C on Al's site in Ga3AlP4 [P-43m] (an ordered alloy) was studied in DD-RSH-CAM, where its nearest-neighbor C-P distance (charge state +1) equals 1.97 Å, its displacement of C from the lattice site in charge state +1 equals 0.02 Å, its nearest-neighbor C-P distance (charge state -1) equals 1.82 Å and its displacement of C from the lattice site in charge state -1 equals 0.78 Å. An O–Hf defect pair (ON–HfSi) in β-N₄Si₃ (charge +1, on the N site with 3 Si at 1.73 Å, atom: N with 2 Si at 1.70 to 1.71 Å and 1 Hf at 1.97 Å, 2.0 Å from the defect) was studied in PBEsol ΔSCF on r2SCAN geometries (remark: such values missed their lab check), where its N 1s BE shift referenced to the same crystallographic site in the pristine host equals -0.19 eV and its N 1s XPS chemical shift vs. the mean of all nitrogen sites in the defect-free crystal equals -0.09 eV. Within LAK on r2SCAN geometries, an O atom (neighbours Zn at 2.07 Å (which has 3 O), Zn at 2.11 Å (5 O), Zn at 2.11 Å (4 O), Zn at 2.14 Å (4 O), In at 2.24 Å (6 O); 2.58 Å from the defect) at an O vacancy (charge 0; the missing O was bonded to 4 Zn; nearest metals Zn at 1.7 Å, Zn at 1.7 Å, Zn at 1.8 Å, Zn at 2.4 Å and Zn at 3.2 Å) in amorphous In-Zn-O with In:Zn = 1:5 (remark: such values missed their lab check; a learned potential made the glass) is found to have a ¹⁷O quadrupole coupling C_Q (eQV_zz/h) of -1.74 MHz and an EFG tensor asymmetry of 0.70. Within DD-r2SCAN + one-dimensional multiphonon theory with HSE06 coupling, an In-on-Sn substitution (InSn) in rutile O₂Sn [P4₂/mnm] (net spin 1 μB at charge 0 and 0 μB at charge -1) (remark: from an extrapolated curve; near or past the s-wave limit, so it only shows fast capture; such values missed their lab check badly, and real capture can be far faster) is found to have a direct MPE hole capture cross section at 300 K (initial charge -1) of 1.7e-12 cm². Within r2SCAN, an O vacancy with added 2 H near the interface of amorphous Al2O3 on β-Ga2O3(-201) (0.7 Å into the amorphous Al2O3 from interface 2) (remark: one site in one model; the passivant doesn't stay bonded at the defect; its depth differs with its charge; this method missed its lab check) is found to have an O–H bond length in charge state +4 of 0.991 Å, a harmonic O-H stretch frequency at charge +4 of 3197 cm-1, an anharmonically corrected O-H stretching frequency, q = +4 of 2851 cm-1, a harmonic ν̃(O–D) for defect charge +4 of 2327 cm-1 and an anharmonic fundamental O–²H stretch wavenumber, charge state +4 of 2147 cm-1. Within HSE06-D3(BJ)//r2SCAN+rVV10, the etch step (*As)2(*AsCl)GaCl → the surface without it + GaCl(g) (GaCl leaving; once the site has reacted with 1 Cl2) on (110) face of GaAs with no preadsorbed species (1.35 nm² cell) (remark: not checked against measurements; a spin crossing wasn't calculated; it's only for a move to another site; the saddle may be that of another motion) is found to have an overall energy barrier (largest increase from any state to a subsequent one, including desorption) of 2.90 eV. An O atom (bonded to 3 Al at 1.82 to 1.88 Å; 2.8 Å from the defect's centre; 3.3 Å into the amorphous Al2O3 from the electrode's outer plane) at interstitial O (1.3 Å outside the electrode's outer plane) in a stack of a-Al₂O₃ between two W(110) contacts (6.2 extra O/nm²) was studied in PBEsol ΔSCF on r2SCAN geometries (remark: atoms' shifts narrowly missed their lab check; one small model of the interface; the stack has a lower, rebuilt form; the oxide's binding energies are probably too high), where its O 1s BE (vs. E_F, calibrated to one measured line) equals 531.70 eV. Within r2SCAN, an O atom (bonded to 4 In; 3.75 Å from the defect) at an O vacancy with one H 3.4 Å away (charge -1; as H on metal; the missing O was bonded to 3 In and 1 Zn; the metals nearest to the vacant site are In at 1.7 Å, In at 2.0 Å, In at 2.4 Å, In at 2.5 Å and Zn at 3.7 Å) in amorphous In-Zn oxide (In:Zn = 5:1) (remark: such values missed their lab check; a learned potential made the glass; the structure isn't a minimum in HSE06; it may ionize in a larger cell; metals trap two of the electrons, and in HSE06 such forms are almost never as stable as charge +1) is found to have a ¹⁷O quadrupole coupling C_Q (eQV_zz/h) of 2.36 MHz and an EFG tensor asymmetry of 0.74. A Nb-on-C substitution (NbC) in CN₄Si₂ [Aea2] was studied in r2SCAN, where its nearest-neighbor Nb-N distance (charge state -1) equals 1.84 Å, its displacement of Nb from the lattice site in charge state -1 equals 1.23 Å, its nearest-neighbor Nb-N distance (charge state -2) equals 1.85 Å, its displacement of Nb from the lattice site in charge state -2 equals 1.25 Å, its nearest-neighbor Nb-N distance (charge state -3) equals 1.83 Å and its displacement of Nb from the lattice site in charge state -3 equals 1.30 Å. HF/H₃PO₄-induced Si–O scission in Si(OSiH₃)(OH)₂-OSiH₃ (a cluster mimicking SiO₂) in aqueous medium (3 further explicit waters, etchant at 1 mol/L, its parts already together, associative path) was studied in LC-ωPBE-D3(BJ)/SMD//B3LYP-D4 (remark: this method missed its lab check), where its Gibbs free energy of the product complex relative to the separated reactants at 25 °C equals 17.5 kJ/mol. Ag in an interstitial position (Agᵢ) in cubic O₃SrTi was studied in HSE06 (remark: a lower state may be missing; this method missed its lab check on levels), where its E_ZPL (electron capture, initial charge +2) equals 1.70 eV, its lattice reorganization energy λ (e⁻ capture, initial q = +2) equals 1.28 eV, its mean phonon energy ħω for electron capture at q = +2 equals 72 meV, its Huang–Rhys factor S (lower bound, electron capture, q = +2) equals 17.7 and its classical electron capture barrier for charge state +2 equals 0.03 eV. Ti diffusion along the (11-22)[1-100] symmetric tilt grain boundary in hcp Ru was studied in r2SCAN (remark: this method missed its lab check), where its Q ∥ [1-100] (incl. any defect formation) equals 4.12 eV, its Q ∥ [11-2-3] (incl. any defect formation) equals 3.56 eV, its activation energy in the easiest direction minus the bulk value equals -1.50 eV and its activation enthalpy of s·δ·D_gb relative to volume diffusion, lowest-energy direction equals -1.78 eV. Within RPBE on r2SCAN geometries, an Y-on-Hf substitution (YHf) in CHf [Fm-3m] (remark: not checked against measurements) is found to have a heat of solution of yttrium (references: bulk Y and bulk Hf) of 2.02 eV. Within LAK ΔSCF on r2SCAN geometries, an O atom (bonded to 2 Ta at 1.87 to 1.92 Å with an angle of 157°; 3.4 Å from the defect's centre; 5.2 Å into the amorphous Ta2O5 from the electrode's outer plane) at N on O's site (2.0 Å into the amorphous Ta2O5 from the electrode's outer plane) in a stack of amorphous Ta2O5 between TiN(001) electrodes with 5.2 more O per nm² (remark: atoms' shifts narrowly missed their lab check; one small model of the interface; the oxide's binding energies are probably too high) is found to have an O 1s BE (vs. E_F, calibrated to one measured line) of 530.28 eV. Within r2SCAN+rVV10, a bilayer of WSiGeN4 (N-Ge-N-W-N-Si-N from the bottom) on WSiGeN4 (N-Si-N-W-N-Ge-N from the bottom) sliding from AbBcBbA BcCaCcB to AbBcBbA CaAbAaC stacking (sites lettered from the bottom, anions in capitals) (remark: not checked against measurements) is found to have a lattice parameter fixed to that of the isolated monolayer of 2.945 Å, a magnitude of the electrostatic potential step across a lone WSiGeN₄ layer on this lattice of 0.501 V, a change in the vacuum-to-vacuum electric potential difference, top minus bottom of -183.8 mV, a half the magnitude of the change in 2D out-of-plane polarization on switching of 0.814 pC/m, an interlayer binding energy E_b of 27.77 meV/Å² and an interlayer slip barrier of 15.49 meV per unit cell. Within r2SCAN+rVV10//rev-vdW-DF2, the reaction Si2H6* → 2 SiH3* on Ni/Si-terminated NiSi(111) precovered with 1.3 iPr-amd per nm² (1.54 nm² cell, iPr-amd: N,N'-diisopropylacetamidinate) (remark: not checked against measurements; an adsorbed state may be short-lived) is found to have an energy change of the surface reaction, each species adsorbed on its own of -1.40 eV. layered hexagonal (held flat) ZnO with Li on 4.17% of the cation sites and Y on 4.17% of the cation sites (stress-free, one quasi-random Zn44Li2Y2O48 cell) was studied in r2SCAN+rVV10, where its effective coordination number of Zn equals 4.3, its average length of bonds to Zn equals 2.022 Å, its effective coordination number of Li equals 4.1, its average length of bonds to Li equals 2.045 Å, its effective coordination number of Y equals 4.8 and its average length of bonds to Y equals 2.169 Å. the reaction AlH3Cl* → AlH2Cl* + H* on Al-terminated Ni2Al3(10-11) was studied in RPBE//rev-vdW-DF2 (remark: this method puts whole depositions too far uphill), where its energy change of the surface reaction, each species adsorbed on its own equals -0.02 eV. Within ωB97M-V//r2SCAN+rVV10, CO adsorbate on a bare m-WO₃(001) slab (coverage 0.92 per nm², intact) is found to have an E_ad (negative values indicate attraction to the surface) of -0.51 eV. the reaction ZrCpCl3* + H* → ZrCpCl2* + HCl* on Si-terminated ZrSi2(021) (axes c < a < b) was studied in rev-vdW-DF2 (remark: this method missed its lab check; the barrier may be too low, as DFT didn't follow the whole path), where its activation barrier with respect to the separately adsorbed reactants equals 1.90 eV. Within r2SCAN, an In atom (bonded to 6 O at 2.09 to 2.40 Å) in amorphous In-Ga-O with In:Ga = 2:1 (defect-free, quenched sample 3) (remark: such values missed their lab check, which had only other elements; a learned potential made the glass) is found to have a QCC C_Q for In-115 of -180 MHz and an EFG tensor asymmetry of 0.30. Within DD-RSH-CAM, Y on Ba's site in rhombohedral BaTiO3 [R3m] (remark: a further charge may be stable; this method missed its lab check) is found to have a highest thermodynamically stable charge state of 1 e and a q_min (lowest stable charge state) of 0.00 e. Within harmonic transition-state theory on r2SCAN+rVV10//rev-vdW-DF2, the reaction Mo(N(CH3)2)4* → Mo(CH3NCH2)(N(CH3)2)3* + H* on Mo(321) precovered with 3.0 N(CH3)2 per nm² (1.67 nm² cell) (remark: the same calculation in rev-vdW-DF2 missed its lab check on clean surfaces' barriers; may be too fast, as any rise to the separated fragments isn't counted) is found to have a 200 °C forward rate constant, log10(k/s⁻¹) of 8.7, a 300 °C forward rate constant, log10(k/s⁻¹) of 9.4, a 400 °C forward rate constant, log10(k/s⁻¹) of 9.9 and a log10 γ (reaction probability per gas-phase collision with the surface, no blocking by the layer, 300 °C) of 0.0. Within PBEsol ΔSCF on r2SCAN+rVV10 geometries, a C atom (in C6H18N3Ti; bonded to 3 H and N; C-N 1.48 Å) of the adsorbed product of the step Ti(NMe2)4 → Ti(NMe2)3* + NMe2* on bare Si(100), with buckled dimers (p(2×2)) (coverage 0.85 per nm²) (remark: its lab check passed, but had no case like this; the product may have lower forms) is found to have a binding energy E_b of the carbon 1s level with respect to the vacuum level of the surface without adsorbates (calibrated to one measured line) of 291.09 eV.